Simulation summary

the Ta5Fe(110) surface [P4/mmm] (t_film = 4.5 Å) was studied in HISS (remark: doubtful), where its average DOS within approximately ±0.2 eV of the Fermi level equals 0.650 states/eV per atom. Within WC, the MgLa3Al2(110) surface [P4/mmm] (t_film = 7.9 Å) is found to have an average DOS within approximately ±0.2 eV of the Fermi level of 1.076 states/eV per atom. the ZrMn6Ge6(10-11) surface [P6/mmm] (t_film = 11.5 Å) was studied in r²SCAN, where its average DOS within approximately ±0.2 eV of the Fermi level equals 0.508 states/eV per atom, its spin polarization around the Fermi energy equals -1.05 % and its largest atomic spin magnetic moment equals 3.687 Bohr magnetons. the PdIn(001) surface [P213] (t_film = 10.4 Å) was studied in DFT-LDA (remark: doubtful), where its average DOS within approximately ±0.2 eV of the Fermi level equals 0.347 states/eV per atom. La2NiCuGe2 [P-6m2] was studied in DFT-LDA, where its average DOS within approximately ±0.2 eV of the Fermi level equals 0.566 states/eV per atom. Within TASK, the (10-11) surface of Pt3Au2 [R-3m] (9.7 Å film) is found to have an average DOS within approximately ±0.2 eV of the Fermi level of 0.981 states/eV per atom. SrPtAl2Si [I4mm] was studied in GGA-PBEsol, where its average DOS within approximately ±0.2 eV of the Fermi level equals 0.373 states/eV per atom, its Hill shear modulus equals 48.92 GPa, its aggregate Young's modulus Y (VRH) equals 124.8 GPa, its second-order elastic constant C11 equals 142.6 GPa, its second-order elastic constant C12 equals 52.58 GPa and its second-order elastic constant C13 equals 72.65 GPa. Within GGA-PBEsol, a (010) film of Pd6AuZn2 (~11 Å thick ({001} of the parent tetragonal lattice), outermost Pd replaced by Pt) is found to have an average DOS within approximately ±0.2 eV of the Fermi level of 0.771 states/eV per atom. the HfCo6Ga5(010) surface [Cmmm] (t_film = 6.1 Å) was studied in HSE, where its average DOS within approximately ±0.2 eV of the Fermi level equals 0.268 states/eV per atom, its spin polarization around the Fermi energy equals 27.02 % and its largest atomic spin magnetic moment equals 1.819 Bohr magnetons. Within rVV10, Hf2TiTe6 [R-3] is found to have an average DOS within approximately ±0.2 eV of the Fermi level of 0.444 states/eV per atom, a Hill shear modulus of 18.92 GPa, an aggregate Young's modulus Y (VRH) of 47.01 GPa, a second-order elastic constant C11 of 72.66 GPa, a second-order elastic constant C12 of 17.01 GPa and a second-order elastic constant C13 of 16.00 GPa. Within HSEsol, a (10-10) film of Ca2Ag (approximately 7 Å thick, with La on the outermost Ca sites) is found to have an average DOS within approximately ±0.2 eV of the Fermi level of 0.955 states/eV per atom. Within r²SCAN, the (11-20) surface of PtAu3 [P-6m2] (5.6 Å film) is found to have an average DOS within approximately ±0.2 eV of the Fermi level of 0.444 states/eV per atom. The (110) surface of RuPt [P4/nmm] (3.8 Å film) was studied in GGA-PBEsol, where its average DOS within approximately ±0.2 eV of the Fermi level equals 1.531 states/eV per atom. Within HISS, the Ba2InTe4(001) surface [P21/m] (t_film = 9.3 Å) is found to have an average DOS within approximately ±0.2 eV of the Fermi level of 0.059 states/eV per atom. The (10-10) surface of MgSn5 [P-62m] (4.9 Å film) was studied in rev-vdW-DF2 (remark: doubtful), where its average DOS within approximately ±0.2 eV of the Fermi level equals 0.737 states/eV per atom. the Sc2Ti2CBi2(001) surface [I4/mmm] (t_film = 14.9 Å) was studied in r²SCAN, where its average DOS within approximately ±0.2 eV of the Fermi level equals 0.694 states/eV per atom.